First-principles data

Crystal & Symmetry & Case & Functional & Remark & net spin moment [Bohr magnetons per atom] \\
\hline
lutetium iron germanide LuFe$_{4}$Ge$_{2}$ & - & (100) surface slab, thickness ~10 Å, Sn replacing the outermost Ge atoms & hybrid DFT (HSE06) & - & 1.51 \\
Co-Pt-Ni compound Co$_{4}$Pt$_{3}$Ni & Immm & (010) surface plane, 5.6 Å thick layer & DFT (PBEsol) & - & 1.18 \\
silver cobalt nickel fluoride AgCo$_{2}$NiF$_{8}$ & - & (010) surface slab, roughly 10 angstroms thick, using the ordered phase's crystallographic axes & HISS & not the ground state & 0.75 \\
Cs2IrOCl5 & Cmcm & (001) surface, 4.3 Å film & DFT-LDA & - & 0.22 \\
NiPt & - & (001) film, about 8 Å thick, with Fe for the outermost Ni & DFT (PBEsol) & - & 1.15 \\
ZrNb4Mn5 & P4/mmm & (101) surface, 11.9 Å film & DFT (PBEsol) & - & 0.34 \\
CdCo2F6 & P-31m & (10-10) surface, 13.4 Å film & BLYP & - & 0.67 \\
Ru-Co-Ni compound Ru$_{2}$CoNi & R$\bar{3}$m & - & hybrid DFT (HSE06) & - & 1.32 \\
lanthanum zinc vanadium oxide La$_{2}$ZnVO$_{6}$ & R$\bar{3}$ & (11$\bar{2}$0) surface plane, 8.4 Å thick layer & r²SCAN+D3(BJ) & - & 0.10 \\
scheelite-type USiO$_{4}$ & - & - & LDA (VWN) & - & 0.33 \\
rhombohedral CrCl$_{3}$ & R$\bar{3}$ & two-dimensional crystal, 2-layer stack & vdW-DF-C09 & - & 0.75 \\
Co2PdNi6 & C2/m & - & DFT-LDA & - & 0.83 \\
La$_{6}$CSb$_{2}$ & - & (111) surface slab, around 12 Å in thickness, indices relative to the ordered structure's axes, outermost La exchanged for Gd & DFT (r2SCAN) & - & 2.71 \\
GdAlO$_{3}$ perovskite & - & - & EV93 & - & 1.40 \\
CrAl12 & - & (001) film, about 8 Å thick, with Zn for the outermost Al & HSEsol & - & 0.23 \\
FeCo3Ge & Cmcm & (001) surface, 7.9 Å film & r²SCAN+rVV10 & - & 1.60 \\
VAu2 & Cmcm & - & DFT (r2SCAN) & - & 0.70 \\
Mn3Co4Ga & I4/mmm & (100) surface, 6.0 Å film & r²SCAN+rVV10 & - & 2.09 \\
U-Co-Al compound U$_{2}$Co$_{2}$Al & P4/mbm & (100) surface plane, 10.5 Å thick layer & GAM & doubtful & 0.72 \\
barium cobalt nitride Ba$_{2}$CoN$_{2}$ & C2/m & - & hybrid DFT (HSE06) & - & 0.40 \\
(100)-oriented RaMnSbF surface & P4/nmm & 6.7 Å thick layer & DFT (PBEsol) & not the ground state & 0.73 \\
manganese tin telluride MnSn$_{4}$Te$_{5}$ & I4 & (110) surface plane, 20.7 Å thick layer & hybrid DFT (HSE06) & not the ground state & 0.50 \\
Ru-Co-Ni compound RuCo$_{4}$Ni & Amm2 & (110) surface plane, 6.4 Å thick layer & WC & - & 1.41 \\
Co-Au-Sn compound Co$_{3}$AuSn$_{2}$ & P$\bar{3}$m1 & (10$\bar{1}$0) surface plane, 7.5 Å thick layer & DFT (r2SCAN) & - & 0.93 \\